compound	space group	theory	reflectance at 450 nm [%]	reflectance at 550 nm [%]	reflectance at 633 nm [%]	reflectance at 650 nm [%]
tetragonal Pt₂SrY	P4/mmm, no. 123	r²SCAN	47	52	53	54
orthorhombic Nb₂RuTa₃	Imma, no. 74	r²SCAN	56	58	59	59
rhombohedral Cu₂Sr₂Zn₁₅	R3̄m, no. 166	r²SCAN	67	68	68	69
tetragonal AuMo₄Nb₅	P4/mmm, no. 123	r²SCAN	56	58	65	66
cubic Ni₄PdY	F4̄3m, no. 216	r²SCAN	58	61	62	63
monoclinic CuNb₂Te₄	C2/m, no. 12	r²SCAN	47	44	41	41
monoclinic C₂N₃OTi₆	C2/m, no. 12	r²SCAN	21	44	64	67
orthorhombic Ga₃RhScSn₂Y₂	Amm2, no. 38	r²SCAN	50	52	52	52
tetragonal B₄HfNi₄	P4₂/nmc, no. 137	r²SCAN	41	58	56	55
tetragonal LaP₂RhRu	I4̄m2, no. 119	r²SCAN	48	45	49	48
tetragonal La₂Pt₄Sb₃Zn	P4̄m2, no. 115	r²SCAN	44	45	46	47
rhombohedral Pd₃S₈	R3̄, no. 148	r²SCAN	22	28	51	54
tetragonal Au₂CaSc	P4/mmm, no. 123	r²SCAN	40	42	48	50
Mg2AgGe2	P4/mbm	r²SCAN	57	48	52	55
tetragonal Ba₂Cu₃PtSb₄	P4̄m2, no. 115	r²SCAN	46	40	37	37
Ti6Al2N	I4/mmm	r²SCAN	57	49	46	47
monoclinic As₄NiRh	P2₁/c, no. 14	r²SCAN	58	57	55	55
tetragonal CuRuSc₂	P4/mmm, no. 123	r²SCAN	45	48	53	53
orthorhombic AlMg₅Zn₆	Immm, no. 71	r²SCAN	84	82	84	85
tetragonal Cu₄ScZn₄	I4/mmm, no. 139	r²SCAN	58	66	70	69
cubic AgInY₂	Fm3̄m, no. 225	r²SCAN	46	46	49	51
orthorhombic Au₁₀CaZn₂	Fmmm, no. 69	r²SCAN	56	71	77	78
tetragonal CuGe₂PtY	I4̄m2, no. 119	r²SCAN	44	46	50	51
monoclinic GeRhSiY₂	C2/m, no. 12	r²SCAN	44	42	48	48